According to DFT (PBEsol), the Bi(Ge) defect (next to 4 Ge, 1 Nb, 5 Si and 4 Ti) in Ti₃NbGe₅Si₃ (space group #3) (1-in-15 replacement) has an energy of substitution of 1.88 eV.

At the DFT-LDA level, SiO₂ (space group #58) shows a theoretical maximum bandgap in the neighbourhood of the Fermi energy of 5.488 eV and a theoretical energy gap between occupied and unoccupied states of 5.488 eV. As measured, SiO2 (phase not stated) has a band gap of 8.95 eV.

At the DFT (PBEsol) level, Cu₄ScInAl₂Se₈ (space group #38) shows a volume of 22.5 A^3/atom.

At the r2SCAN meta-GGA level, Nb₂WRuO₈ (space group #65) shows a volume of 11.3 A^3/atom.

At the r2SCAN+SOC level, the neutral V(Pt) defect (site 2 of 4) in Ca₂Pt₇CuP₃ (space group #119) (26-atom cell, μi = μi(pure element)) (remark: doubtful: it includes the strain energy of another functional's geometry) shows a defect formation energy of 1.69 eV.

At the optB88-vdW level, the Hf(La) defect in LaZnAl₂Si (space group #107) (1-in-9 replacement) (remark: doubtful: it includes the strain energy of another functional's geometry) shows an energy of substitution of 2.67 eV.

According to DFT (PBEsol), ordered Cd₀.₈Hg₀.₂S (space group #44) has a wavenumber of the lowest-lying optical phonon at the Brillouin zone centre (negative if imaginary) of 27.91 cm^-1.

At the TASK level, an isolated sheet of ThOI₂ (space group #160) (2L) shows a valence band maximum below the vacuum level of 6.17 eV.

At the r2SCAN+D4 level, HgZn₂S₃ (space group #36) shows an enthalpy of formation of -0.76 eV/atom.

According to DFT (PBEsol), the (11-20) surface of KMnVF6 (space group P312) (10.9 Å film) has a net spin moment of 0.78 μ_B/atom.

According to MS-PBEl, DyNiSb₂ (space group #129) has a net spin moment of 1.20 μ_B/atom.

At the HSE06 hybrid DFT level, Ge₅Si (space group #187) shows a theoretical maximum bandgap in the neighbourhood of the Fermi energy of 0.632 eV and a theoretical energy gap between occupied and unoccupied states of 0.632 eV.